{"compound": "Mn2CuPdNi2", "space_group": "P4/mmm", "system": "at 4 GPa", "method": "MS1", "net magnetic moment μ [μB per atom]": 1.62}